Simulation summary

[DFT-r2SCAN] monoclinic zirconium(IV) oxide, H interstitial adjacent to a C substitutional on O (Hᵢ–C(O)), defect charge +3, O site with CN = 3, host d(O–Zr) = 2.05–2.16 Å (remark: such values missed their lab check): O 1s XPS binding energy shift from the pristine host (initial-state approximation, one atom 3.1 Å away from the defect center) = 0.69 eV, initial-state ΔEB(O 1s), defective minus perfect crystal, for a single atom 3.3 Å from the defect centre (lower signed value of 2 site types there) = 0.49 eV, initial-state O 1s core-level binding energy shift relative to the pristine crystal for an atom 3.3 Å from the defect center (higher value of 2 inequivalent site types at that distance) = 0.61 eV, O 1s XPS binding energy shift from the pristine host (initial-state approximation, one atom 4.4 Å away from the defect center) = 0.73 eV
[DFT-r2SCAN] hexagonal lanthanum sesquioxide, H interstitial adjacent to a Si substitutional on La (Hᵢ–Si(La)), in the q = -2 charge state (remark: such values missed their lab check): O 1s XPS binding energy shift from the pristine host (initial-state approximation, one atom 3.5 Å away from the defect center) = -0.50 eV, O 1s XPS binding energy shift from the pristine host (initial-state approximation, one atom 3.7 Å away from the defect center) = -0.48 eV, O 1s XPS binding energy shift from the pristine host (initial-state approximation, one atom 3.8 Å away from the defect center) = -0.11 eV, O 1s XPS binding energy shift from the pristine host (initial-state approximation, one atom 4.1 Å away from the defect center) = -0.13 eV, O 1s XPS binding energy shift from the pristine host (initial-state approximation, one atom 4.3 Å away from the defect center) = -0.52 eV, O 1s XPS binding energy shift from the pristine host (initial-state approximation, one atom 4.9 Å away from the defect center) = -0.13 eV
[DFT-r2SCAN] monoclinic hafnium(IV) oxide, W substitutional on Hf adjacent to a C substitutional on O (W(Hf)–C(O)), defect charge 0, O site with CN = 3, host d(O–Hf) = 2.04–2.14 Å (remark: such values missed their lab check): initial-state O 1s BE shift vs. the perfect crystal (avg. of 2 atoms, 2.2 Å from defect center) = 0.35 eV, O 1s XPS binding energy shift from the pristine host (initial-state approximation, one atom 2.3 Å away from the defect center) = 0.14 eV, O 1s XPS binding energy shift from the pristine host (initial-state approximation, one atom 2.5 Å away from the defect center) = 0.33 eV, O 1s XPS binding energy shift from the pristine host (initial-state approximation, one atom 2.7 Å away from the defect center) = 0.19 eV, initial-state O 1s BE shift vs. the perfect crystal (avg. of 2 atoms, 3.2 Å from defect center) = 0.01 eV, O 1s XPS binding energy shift from the pristine host (initial-state approximation, one atom 3.3 Å away from the defect center) = -0.25 eV
[DFT-r2SCAN] α-aluminum(III) oxide [R3̄c, No. 167], Ga substitutional on Al adjacent to a Cl substitutional on O (Ga(Al)–Cl(O)), in the q = +1 charge state (remark: such values missed their lab check): O 1s XPS binding energy shift from the pristine host (initial-state approximation, one atom 3.6 Å away from the defect center) = 0.46 eV, O 1s XPS binding energy shift from the pristine host (initial-state approximation, one atom 3.8 Å away from the defect center) = 0.47 eV, O 1s XPS binding energy shift from the pristine host (initial-state approximation, one atom 3.9 Å away from the defect center) = 0.61 eV, O 1s XPS binding energy shift from the pristine host (initial-state approximation, one atom 4.7 Å away from the defect center) = 0.61 eV
[DFT-r2SCAN] ordered Hf₀.₅Zr₀.₅O₂ [Pc, No. 7], H interstitial adjacent to a Sc substitutional on Hf (Hᵢ–Sc(Hf)), defect with net charge 0 in the polar orthorhombic polymorph, (001) planes occupied alternately by hafnium and zirconium (remark: such values missed their lab check): O 1s XPS binding energy shift from the pristine host (initial-state approximation, one atom 3.1 Å away from the defect center) = -0.06 eV, O 1s XPS binding energy shift from the pristine host (initial-state approximation, one atom 3.2 Å away from the defect center) = 0.00 eV, initial-state O 1s BE shift vs. the perfect crystal (avg. of 2 atoms, 3.6 Å from defect center) = 0.03 eV, O 1s XPS binding energy shift from the pristine host (initial-state approximation, one atom 4.7 Å away from the defect center) = 0.14 eV, O 1s XPS binding energy shift from the pristine host (initial-state approximation, one atom 5.0 Å away from the defect center) = 0.11 eV
[DFT-r2SCAN] bixbyite diindium trioxide, Zn substitutional on In adjacent to a Si substitutional on In (Zn(In)–Si(In)), defect charge 0, In site with CN = 6, host d(In–O) = 2.13–2.23 Å (remark: such values missed their lab check): O 1s XPS binding energy shift from the pristine host (initial-state approximation, one atom 1.1 Å away from the defect center) = -0.34 eV, O 1s XPS binding energy shift from the pristine host (initial-state approximation, one atom 2.4 Å away from the defect center) = -0.11 eV, O 1s XPS binding energy shift from the pristine host (initial-state approximation, one atom 2.5 Å away from the defect center) = 0.39 eV, O 1s XPS binding energy shift from the pristine host (initial-state approximation, one atom 2.6 Å away from the defect center) = 0.41 eV, initial-state ΔEB(O 1s), defective minus perfect crystal, for a single atom 2.7 Å from the defect centre (lower signed value of 2 site types there) = -0.32 eV, initial-state O 1s core-level binding energy shift relative to the pristine crystal for an atom 2.7 Å from the defect center (higher value of 2 inequivalent site types at that distance) = -0.03 eV
[DFT-r2SCAN] bixbyite yttrium sesquioxide, Si substitutional on Y adjacent to an Al substitutional on Y (Si(Y)–Al(Y)), q = -1, Y sites with Y–O = 2.28 Å (×6) and Y–O = 2.25–2.33 Å (×6), respectively (remark: such values missed their lab check): initial-state ΔEB(O 1s), defective minus perfect crystal, for a single atom 3.6 Å from the defect centre (lower signed value of 2 site types there) = -0.82 eV, initial-state O 1s core-level binding energy shift relative to the pristine crystal for an atom 3.6 Å from the defect center (higher value of 2 inequivalent site types at that distance) = 0.35 eV, O 1s XPS binding energy shift from the pristine host (initial-state approximation, one atom 3.7 Å away from the defect center) = -0.11 eV, O 1s XPS binding energy shift from the pristine host (initial-state approximation, one atom 4.6 Å away from the defect center) = -1.07 eV, O 1s XPS binding energy shift from the pristine host (initial-state approximation, one atom 5.1 Å away from the defect center) = -0.56 eV